Calculated properties

According to rev-vdW-DF2, the surface reaction CH2NH* → CH2N* + H* on the Si-terminated PtSi(011) surface (axes b < a < c) (remark: not checked against measurements) has a ΔE_rxn (species adsorbed separately) of 0.24 eV. At the optB88-vdW//rev-vdW-DF2 level, bond scission in adsorbed SiCl3N(CH3)2 yielding SiCl2N(CH3)2* + Cl* on the Si/Ti-terminated (131) plane of the C54 polymorph of TiSi2 (Miller indices for a < b < c) (remark: not checked against measurements) shows a ΔE_rxn (species adsorbed separately) of -2.16 eV. According to r2SCAN+rVV10//rev-vdW-DF2, the reaction Rh(EtCp)(chd)* + O* → Rh(chd)* + cyclo[C(CH2CH3)(O)CHCHCHCH]* on Rh(211) (chd: 1,3-cyclohexadiene) (remark: this method puts whole depositions too far uphill; the slab's lower magnetic state isn't used) has a ΔE_rxn (species adsorbed separately) of -0.68 eV. At the r2SCAN on r2SCAN+rVV10 geometries level, the reaction Si-O + CH3OH → Si-OCH3 + H-O of one molecule with one Si-O bond in SiO2 with an amorphous structure (at one 1.63 Å bond picked for a low transition state, with the attacked Si bonded to 4 O, and the leaving O to 2 Si at an angle of 125° to the bond) (remark: the same calculation in r2SCAN+rVV10 missed its lab check on reaction energies; a learned potential made the glass) shows an energy of the product minus that of the free molecule plus the empty glass of -0.40 eV. According to r2SCAN+rVV10, the etch step (*Si)SiCl3 + HCl(g) → *SiH + SiCl4(g) (HCl breaking the last Si-Si back bond; once the site has reacted with 2 HCl) on Si(110) surface with each topmost Si atom bonded to one H atom (1.25 nm² cell) (remark: not checked against measurements; may include the relief of strain in an etched pit) has a ΣE(isolated products) − ΣE(isolated reactants) of -3.18 eV. According to rev-vdW-DF2, the bond scission of adsorbed CH3N(CH2)NH2 that gives CH3N(CH)NH2* and H* on tungsten (110) (remark: not checked against measurements) has a ΔE_rxn (species adsorbed separately) of -0.71 eV. According to r2SCAN+rVV10, the reaction [C4H10O3P]* + Mo(PhEt)2 → [C4H10O3P]Mo(PhEt)* + PhEt (Mo(PhEt)2 = bis(ethylbenzene)molybdenum) at a full inhibitor layer of butylphosphonic acid (bound by BuPO3H2 + OH* → PC4H10O3* + H2O; 5.4 per nm²) on non-crystalline Al2O3 with 7.2 surface OH groups per square nanometer (1.11 nm² cell) (remark: not checked against measurements; one patch of a glass that a learned potential made; the reference layer relaxed to a lower form; the separated products may be too high; the slab has a lower form) has a ΔE_r for non-interacting reactants going to non-interacting products of 2.58 eV. According to r2SCAN+rVV10//rev-vdW-DF2, Ti(CH3)F3(ads) → TiF3(ads) + CH3(ads) on Al3Ti(110) with Al termination (remark: this method puts whole depositions too far uphill; may include the slab's own magnetism) has a ΔE_rxn (species adsorbed separately) of 0.63 eV. At the rev-vdW-DF2 on r2SCAN+rVV10 geometries level, the reaction Si-O + HF → Si-F + H-O of one molecule with one Si-O bond in Al2SiO5 with an amorphous structure (at one 1.57 Å bond picked for a low transition state, with the attacked Si bonded to 4 O, and the leaving O to 1 Si and 1 Al at an angle of 121° to the bond) (remark: the same calculation in r2SCAN+rVV10 missed its lab check on reaction energies; a learned potential made the glass; other bonds change too; the search is unsure in glasses with a metal; the attacked bond doesn't fully break) shows an energy of the product minus that of the free molecule plus the empty glass of -0.63 eV. According to r2SCAN+rVV10, the etch step *RuO3 + *Cl → RuO3Cl(g) (the Ru is an adatom, and takes Cl from the terrace) on Ru(0001) whose terrace holds 6.0 Cl atoms per nm² (1.01 nm² cell) (remark: not checked against measurements; the product is barely a minimum) has a ΔE_rxn (to adsorbed products) of 0.98 eV. According to rev-vdW-DF2//r2SCAN+rVV10, the reaction O-H* + Hf(NMe2)4 → O-Hf(NMe2)3* + HNMe2 (Hf(NMe2)4 = tetrakis(dimethylamido)hafnium) at a full inhibitor layer of butanethiol (bound by BuSH + OH* → C4H9S* + H2O; 3.3 per nm²), less one molecule per cell, on non-crystalline HfO2 with 6.7 surface OH groups per square nanometer (1.19 nm² cell) (remark: not checked against measurements; one patch of a glass that a learned potential made; the separated products may be too high) has a ΔE_r for non-interacting reactants going to non-interacting products of -1.37 eV. At the rev-vdW-DF2 on r2SCAN+rVV10 geometries level, the reaction Mg-O + H2O → Mg-OH + H-O of one molecule with one Mg-O bond in amorphous MgSiO3 (at one 1.91 Å bond picked for a low transition state, with the attacked Mg bonded to 5 O, and the leaving O to 1 Si and 2 Mg at angles of 88° and 170° to the bond) (remark: the same calculation in r2SCAN+rVV10 missed its lab check on reaction energies; a learned potential made the glass; other bonds change too; the search is unsure in glasses with a metal; the attacked bond doesn't fully break) shows an energy of the product minus that of the free molecule plus the empty glass of -0.93 eV. At the rev-vdW-DF2 level, splitting of chemisorbed HCHO into adsorbed CH2 and an oxygen adatom on Si-terminated Mo3Si(110) (remark: not checked against measurements) shows a ΔE_rxn (species adsorbed separately) of -0.81 eV. At the r2SCAN+rVV10//rev-vdW-DF2 level, CHCHCCHCH* → CHCHC* + C2H2* on Ni-terminated δ-Ni2Si(100) (b < a < c) (remark: not checked against measurements) shows a ΔE_rxn (species adsorbed separately) of 0.32 eV. According to r2SCAN+rVV10, the reaction [C2H3O2]* + MoCl5 → Cl* + [C2H3O2]MoCl4 at a full inhibitor layer of acetic acid (bound by AcOH + NH2* → C2H3O2* + NH3; 4.3 per nm²) on a-Si3N4 surface bearing 4.3 NH2 groups and 4.3 NH groups per nm² (1.16 nm² cell) (remark: not checked against measurements; its edge-sharing tetrahedra may be unusually reactive; one patch of a glass that a learned potential made; the slab has a lower form) has a reaction energy from the separated reactants to the adsorbed products of -0.37 eV and a ΔE_r for non-interacting reactants going to non-interacting products of -0.04 eV. At the optB88-vdW//rev-vdW-DF2 level, the surface reaction PO* → O* + P* on the Si-terminated MnP-type RhSi(011) surface (axes b < a < c) (remark: not checked against measurements) shows a ΔE_rxn (species adsorbed separately) of 0.81 eV. According to rev-vdW-DF2//r2SCAN+rVV10, the reaction H* + H* → H2(g) (recombinative desorption) at the two atoms of one dimer (Si-H and Si-H) on otherwise clean Si(001)-2×1, with one P atom just under the site (2.36 nm² cell) (remark: not checked against measurements) has a reaction energy with products at infinite separation of 1.83 eV, a reaction energy with products still adsorbed of 1.75 eV and an energy required to desorb the gaseous product of 0.08 eV. At the optB88-vdW//rev-vdW-DF2 level, the reaction BI* + H* → HI* + B* on Mo(110) (remark: not checked against measurements) shows a ΔE_rxn (species adsorbed separately) of 1.47 eV. At the HSE06-D3(BJ)//r2SCAN+rVV10 with a ωB97M-V cluster correction level, the reaction Cl* + H* → HCl(g) (recombinative desorption) at the two atoms of one dimer (Ge-Cl and Si-H) on Ge(001)-(2×1):H surface, apart from the reacting sites (2.56 nm² cell) (remark: not checked against measurements) shows a reaction energy with products at infinite separation of 2.50 eV, a reaction energy with products still adsorbed of 2.31 eV and an energy required to desorb the gaseous product of 0.19 eV. At the r2SCAN+rVV10 level, the reaction MoCl5 → MoCl4* + Cl* at a full inhibitor layer of pivalic acid (bound by tBuCOOH → C5H9O2* + ½ H2; 3.9 per nm²) on bare TiN(100) (1.78 nm² cell) (remark: not checked against measurements; a product has no bond to the surface, and might desorb; the reference layer relaxed to a lower form) shows a reaction energy from the separated reactants to the adsorbed products of -1.91 eV. According to optB88-vdW//rev-vdW-DF2, the surface reaction COOH_ads → CO_ads + OH_ads at the Al/Rh-terminated (110) surface of RhAl (remark: not checked against measurements) has a ΔE_rxn (species adsorbed separately) of -0.93 eV. According to rev-vdW-DF2, the reaction CH2NH* → CHNH* + H* on Mo/Si-terminated tetragonal MoSi2(110) (remark: not checked against measurements) has a ΔE_rxn (species adsorbed separately) of -0.06 eV. At the r2SCAN+rVV10//rev-vdW-DF2 level, the decomposition of Al(CH3)3* to Al(CH3)2* + CH3* on the (111) face of Al3Sc terminated by both aluminum and scandium and carrying 16.4 Al adatoms per square nanometer (1.16 nm² cell) (remark: this method puts whole depositions too far uphill; the surface itself rearranges; an adsorbed state may be short-lived; the layer rearranges into a lower form than its reference) shows a ΔE_rxn (species adsorbed separately) of -0.05 eV. According to r2SCAN+rVV10//rev-vdW-DF2, *WCl6 + *SiCl3 → *WCl5 + *SiCl4 on Si-terminated tetragonal-phase WSi2(112) (remark: this method puts whole depositions too far uphill) has a ΔE_rxn (species adsorbed separately) of 0.00 eV.